Mg3Pd4Pb (space group Im-3m) was studied in r²SCAN, where its bandwidth of hyperbolic dispersion equals 0.00 eV, its chroma √(a*² + b*²) equals 20, its CIELAB lightness equals 83, its CIELAB a* equals 4, its b* equals 20 and its minimum plasma frequency over polarization directions equals 6.33 eV.

Within r²SCAN, Sr2C7P (space group P-1) is found to have a calculated bandgap energy of 0.0 eV.

Na2GeS3 (space group Pnma) (gap: HSE06, wavelength: 589, thickness: 500) was studied in r²SCAN with independent particles and HSE06's gap, at long wavelengths, where its independent-particle refractive index in the long-wavelength limit equals 2.06 and its static birefringence Δn (IPA) equals 0.042.

Within r²SCAN, Y3InSb4O16 (space group P2) (temperature: 300, carriers: electrons, doping: 19) is found to have an electron mobility μ_e at 300 K along the second-highest-mobility axis (AMSET) of 80 cm² V⁻¹ s⁻¹, a relative contribution of polar optical phonons to electron scattering in the pure crystal at 300 K of 97 %, an intrinsic electron–polar-phonon scattering rate at 300 K of 54.9 per ps, an electron mobility at n = 10¹⁹ cm⁻³ and 300 K (AMSET) of 86 cm² V⁻¹ s⁻¹, a σ (AMSET, n_e = 10¹⁹ cm⁻³, T = 300 K) of 137 S/cm and a conduction-band deformation potential of 5.3 eV.